Simulation summary

GeNNa [P63mc] / r2SCAN / crystal density: 4.25 g/cc / formation energy with respect to competing phases: 82 meV atom⁻¹ / E_coh per atom: 3.46 eV/atom
half-Heusler AlLiSi / r2SCAN / crystal density: 1.99 g/cc / formation energy with respect to competing phases: -102 meV atom⁻¹ / E_coh per atom: 3.54 eV/atom